- ordered RbLiPSe3 (space group No. 12): r²SCAN+rVV10 shifted to the HSE06 gap theoretical onset above band gap 0.59 eV, onset of direct absorption at 10 per μm 3.63 eV, direct absorption at 589 nm 0.00 per μm, efficiency of an ideal solar cell 0.5 μm thick by direct absorption 7.7 %
- Cr4 Ir1 Rh1 (space group No. 216): r²SCAN states at Fermi level with spin-orbit coupling 0.55 per eV per atom, cohesive energy with spin-orbit coupling 4.18 eV/atom
- Al2 Se3 (space group No. 44): r²SCAN+rVV10 mean Bader basin volume (Al) 6.3 Å³, mean Bader basin volume (Se) 37.1 Å³
- C14 CeOs2 (space group P63/mmc): r²SCAN volume 18.2 Å³/atom